crystal; space group; system; theory; remark; result
gaseous Cu(acac)(C2H4); -; name: (acetylacetonato)(ethylene)copper; ωB97M-V//ωB97X-D3(BJ); not checked against measurements; "vertical ionization potential 8.09 eV; AIE 7.69 eV"
erbium-doped ZrO₂ in the polar Pca2_1 phase, Er on 6.25% of cation sites with compensating V_O on 1.56% of O sites; -; (001)-oriented film at -2% biaxial strain, single Zr₃₀Er₂O₆₃ special quasirandom structure; HSE06 on r2SCAN+rVV10 geometries; "not checked against measurements; 4f levels left out"; theoretical band gap (counting any defect levels) 4.84 eV
Si(111) terminated with one H per outermost Si atom; -; etch step (*Si)GeBr3 + Br(g) → *Si• + GeBr4(g) (Br• breaking the last Ge-Si back bond, from the Ge side), 1.15 nm² supercell; HSE06-D3(BJ)//r2SCAN+rVV10 with a ωB97M-V cluster correction; "r2SCAN+rVV10 missed its lab check on barriers; a barrierless path may exist; semilocal DFT tends to lower or remove radicals' barriers; the saddle covers only a later part of the step"; "intrinsic activation energy (relative to the adsorbed reactant) 0.55 eV; Ea,overall (largest rise from any state to a later one, incl. desorption) 0.55 eV"
gas-phase reaction AlF(OH)2 → AlF(OH) + OH; -; -; a collision-limit estimate on ωB97M-V//PBE0-D3(BJ); not checked against measurements; "log10 of an upper bound on the high-pressure rate constant in s⁻¹ at 200 °C -41.3; log10 of an upper bound on the high-pressure rate constant in s⁻¹ at 300 °C -31.0; log10 of an upper bound on the high-pressure rate constant in s⁻¹ at 400 °C -23.8"
amorphous mixed oxide of indium, gallium and zinc in the atomic proportions 4:2:3; -; "O atom (bonded to 1 In and 3 Zn; 3.87 Å from the defect) at interstitial H (charge +1; as a hydroxyl; nearest metals Zn at 2.4 Å, Zn at 2.5 Å, Zn at 2.6 Å, In at 2.8 Å and In at 3.6 Å)"; DFT (r2SCAN); "such values missed their lab check; a learned potential made the glass; includes a lasting rearrangement of the glass"; "¹⁷O QCC (C_Q) 2.95 MHz; electric field gradient asymmetry parameter 0.72"
free-standing (001) slab of tetragonal (P42/nmc) HfO₂ with 6 cation layers; -; bare slab, lateral cell dimensions optimized, areas based on the original cut, indices in the 3.6 × 3.6 × 5.2 Å basis; r2SCAN+rVV10; "not checked against measurements; the film left that phase as it relaxed, and what it became depends on the search"; "surface excess energy per unit area relative to the parent crystal, averaged over both sides 1.216 J/m2; excess energy over the monoclinic bulk crystal (space group P21/c) 449.3 meV per cation; absolute value of the vacuum-level discontinuity across the film 0.00 eV"
anatase TiO₂(001) hydroxylated to 4.7 terminal OH groups/nm²; -; "O atom (in C9H21O6Ti; bonded to 2 O) of the adsorbed product of the step O-Ti(OiPr)3* + O3 → O-Ti(OiPr)2(OCMe2-OOOH)* (earlier: Ti(OiPr)4 binds at O-H and loses OiPr as iPrOH), adsorbed at an areal density of 0.78/nm²"; r2SCAN+rVV10; "the real surface's full reconstruction is left out; the product may have lower forms"; "O-O bond length (min) 1.38 Å; longest O-O bond distance 1.52 Å; height z (z = 0 at the top heavy atom of the adsorbate-free surface) 3.0 Å"
acetic acid adsorbed on bare β-Ga2O3(010); -; associative (non-dissociative) adsorption at 0.73 nm⁻²; RPBE-D3//r2SCAN+rVV10; "the surface is metastable, as it has a lower form; at best metastable, as a reacted form is lower in r2SCAN+rVV10; a bond of the surface opens"; adsorption energy E_ads (negative = exothermic) -1.49 eV
Ga_Se in free-standing monolayer GaSe; -; -; hybrid DFT (HSE06); such sites, shapes and spins missed their lab check; "net magnetic moment from spin at q = +2 1 μB; net magnetic moment from spin at q = +1 2 μB; net magnetic moment from spin at q = 0 1 μB; net magnetic moment from spin at q = -1 0.0 μB"
pair of neutral Sc atoms in vacuum; -; head-on impact, CM-frame energies, lowest electronic state obtained; scalar-relativistic Hartree-Fock; not checked against measurements; distance of closest approach at 3000 eV 0.3212 Å
zinc blende BP; F-43m; C replacing B (C_B), q = +1, defect density 1×10²⁰ cm⁻³, without phonon-carrier scattering; HSE06 (partly with r2SCAN force constants) + T-matrix and Boltzmann transport; the same calculation in r2SCAN missed its lab check on dopants that give free carriers; "average inverse relaxation time for phonon-defect scattering at 1.5 THz 0.0012 ns⁻¹; average inverse relaxation time for phonon-defect scattering at 2 THz 0.0038 ns⁻¹; average inverse relaxation time for phonon-defect scattering at 3 THz 0.022 ns⁻¹; average inverse relaxation time for phonon-defect scattering at 4 THz 0.084 ns⁻¹; average inverse relaxation time for phonon-defect scattering at 6 THz 0.72 ns⁻¹; average inverse relaxation time for phonon-defect scattering at 8 THz 4.4 ns⁻¹"
otherwise hydrogen-covered (110) surface of silicon; -; reaction CH3* + H* → CH4(g) (recombinative desorption) at two top atoms that surface each other across a trough (Si-CH3 and Ge-H), cell area 1.25 nm²; transition-state theory on HSE06-D3(BJ)//r2SCAN+rVV10 with a CCSD(T) cluster correction; r2SCAN+rVV10 missed its lab check on barriers; "log10 of the rate constant of crossing the barrier in s⁻¹ (from the start of the path, 400 °C) -8.9; log10 of the rate constant of crossing the barrier in s⁻¹ (from the start of the path, 600 °C) -3.9; log10 of the rate constant of crossing the barrier in s⁻¹ (from the start of the path, 800 °C) -0.7; log10 of the rate constant of crossing the barrier in s⁻¹ (from the start of the path, 1000 °C) 1.5"